Calculated properties

Compound & Case & Method & Maximum restoring force on the Pt atom [eV/Å] & Upward displacement of the Pt atom at maximum force [Å] & Polar ejection angle θ as the Pt clears the surface [degrees] & in-plane E$_{k}$ of the Pt recoil as it escapes the surface [eV] & E$_{kin}$ of the slab at the instant the ejected Pt clears the surface [eV] & Maximum atomic displacement in the slab as the Pt atom clears the surface [Å] \\
\hline
bare Pt(111) & recoil ejection of Pt from the surface, kick 25° from the outward normal at a random open azimuth to the Pt atom, which has 9 Pt-Pt bonds to the surface and is outermost, 0.80 nm² cell at 0 K, one trajectory after a recoil of 10.52 eV & r2SCAN molecular dynamics & 3.06 & 2.33 & 63 & 2.22 & 0.33 & 0.50 \\